With r2SCAN+rVV10, we obtain for the reaction Si-CH3 + H2O → Si-OH + CH4 of one molecule with one Si-CH3 bond in hydrogenated amorphous silicon carbonitride (SiCN:H) with 39% H (modelled as Si36N22C28H54) (at one 1.86 Å bond picked as typical, with the attacked Si bonded to 2 N and 2 C, and the leaving C to 3 H and 1 Si at angles of 110°, 110° and 113° to the bond, in the product) (remark: the glass is a bond-switching model) an atoms-in-molecules (AIM) charge on the Si undergoing attack of 3.07 e and a Bader charge on the O atom of the molecule of -1.45 e.
Calculations on the reaction Si-F + HCl → Si-Cl + HF of one molecule with one Si-F bond in F-doped silicon oxide (SiOF) with 7 at.% F (amorphous Si36F8O68 model) (at one 1.58 Å bond picked as typical, with the attacked Si bonded to F at 1.58, O at 1.60, O at 1.60 and O at 1.63 Å, and the leaving F to 1 Si, in the product) with r2SCAN+rVV10 (remark: the glass is a bond-switching model) yield an atoms-in-molecules (AIM) charge on the Si undergoing attack of 3.20 e and a Bader charge on the Cl atom of the molecule of -0.74 e.
Calculations on the reaction Si-CH3 + H2O → Si-OH + CH4 of one molecule with one Si-CH3 bond in organosilicate glass (SiCOH) with two methyl groups to three Si (modelled as Si27C18O45H54) (at one 1.83 Å bond picked as typical, with the attacked Si bonded to 3 O and 1 C, and the leaving C to 3 H and 1 Si at angles of 108°, 111° and 113° to the bond, at the transition state) with r2SCAN+rVV10 (remark: the glass is a bond-switching model) yield an atoms-in-molecules (AIM) charge on the Si undergoing attack of 3.20 e, a net atomic charge of the leaving C from Bader analysis of -0.67 e, a Bader charge on the O atom of the molecule of -1.39 e and a transferred-H Bader charge of 0.44 e.
Calculations on the reaction Si-CH3 + H2O → Si-OH + CH4 of one molecule with one Si-CH3 bond in low-k organosilicate glass (SiCOH) with a 1:3 CH3:Si ratio (Si30C10O55H30 supercell) (at one 1.83 Å bond picked for a low transition state, with the attacked Si bonded to 3 O and 1 C, and the leaving C to 3 H and 1 Si at angles of 109°, 111° and 113° to the bond, in the product) with r2SCAN+rVV10 (remark: the glass is a bond-switching model) yield an atoms-in-molecules (AIM) charge on the Si undergoing attack of 3.26 e and a Bader charge on the O atom of the molecule of -1.48 e.
Calculations on the reaction Si-C + NH3 → Si-NH2 + H-C of one molecule with one Si-C bond in a-SiC:H with 42 at.% H (modeled as Si40C44H60) (at one 1.91 Å bond picked for a low transition state and for a low product, with the attacked Si bonded to 1 H and 3 C, and the leaving C to 1 H and 3 Si at angles of 101°, 103° and 131° to the bond, at the transition state) with r2SCAN+rVV10 (remark: the glass is a bond-switching model) yield an atoms-in-molecules (AIM) charge on the Si undergoing attack of 2.68 e, a net atomic charge of the leaving C from Bader analysis of -1.83 e, a Bader charge on the N atom of the molecule of -1.43 e and a transferred-H Bader charge of 0.51 e.